First-principles data

* Y2Sc4InN7 (space group R-3m, no. 166): PBE0 computed largest energy gap near the Fermi level 1.955 eV, computed energy separation between the highest filled and lowest empty states 1.955 eV